{"formula": "CrMnCoGa", "sg": "No. 44", "xc": "r²SCAN", "formation energy [eV per atom]": -0.13}